Simulation summary

[MEAM (force field)] tetragonal intermetallic CrCo3 in I4/mmm: Hill-averaged shear modulus GH = 63.60 GPa, VRH-averaged elastic modulus E = 172.0 GPa, stiffness matrix element C11 = 263.5 GPa, stiffness matrix element C12 = 156.1 GPa, stiffness matrix element C13 = 162.1 GPa, stiffness matrix element C33 = 257.3 GPa
[DFT (PBEsol)] ZnGaSnAs3 in Imm2: Hill-averaged shear modulus GH = 33.84 GPa, VRH-averaged elastic modulus E = 86.06 GPa, Poisson's ratio from the Hill-averaged bulk and shear moduli = 0.272, longitudinal sound velocity vl (polycrystalline) = 4.451 km s⁻¹, S-wave velocity of the polycrystalline material = 2.492 km s⁻¹, elastic Debye temperature θD = 285.1 K
[SevenNet-l3i5 (machine-learned potential)] monoclinic chromium bismuth sulfide (CrBiS2) in C2/m: Hill-averaged shear modulus GH = 10.87 GPa, VRH-averaged elastic modulus E = 30.99 GPa, highest phonon frequency at q = 0 for the cell used in the calculation = 348.6 1/cm, Poisson's ratio from the Hill-averaged bulk and shear moduli = 0.425
[DFT-LDA] trigonal Tl3ClBr2 in P-3m1: Hill-averaged shear modulus GH = 8.71 GPa, VRH-averaged elastic modulus E = 23.64 GPa, stiffness matrix element C11 = 40.03 GPa, stiffness matrix element C12 = 17.23 GPa, stiffness matrix element C13 = 25.60 GPa
[rev-vdW-DF2] triclinic AlSeF in P-1, keeping the AlTeF lattice: Hill-averaged shear modulus GH = 7.54 GPa, VRH-averaged elastic modulus E = 16.36 GPa, Poisson's ratio from the Hill-averaged bulk and shear moduli = 0.085
[MACE-MPA-0 (machine-learned potential)] trigonal ScBaP2O8 in P-3m1: Hill-averaged shear modulus GH = 30.83 GPa, VRH-averaged elastic modulus E = 80.09 GPa, stiffness matrix element C11 = 127.0 GPa, stiffness matrix element C12 = 59.43 GPa, stiffness matrix element C13 = 38.79 GPa, stiffness matrix element C33 = 87.19 GPa
[vdW-DF2] monoclinic P2Te3 in C2/m: Hill-averaged shear modulus GH = 13.06 GPa, VRH-averaged elastic modulus E = 33.56 GPa, Poisson's ratio from the Hill-averaged bulk and shear moduli = 0.285
[MACE-MPA-0 (machine-learned potential)] CoNi2In4 in R-3m: Hill-averaged shear modulus GH = 23.83 GPa, VRH-averaged elastic modulus E = 64.33 GPa, stiffness matrix element C11 = 98.74 GPa, stiffness matrix element C12 = 63.83 GPa, stiffness matrix element C13 = 56.08 GPa, stiffness matrix element C33 = 95.07 GPa